Calculated properties

Formula  Symmetry  Theory  Principal EFG component Vzz at the Cl site [×10²¹ V/m²]  Asymmetry parameter η of the Cl EFG tensor  Magnitude of the Cl quadrupole coupling constant [MHz]  Frequency of the uppermost Cl NQR line [MHz]
monoclinic UBr₂Cl₂  C2/m, No. 12  r²SCAN+rVV10  4.65  0.70  9.19  4.95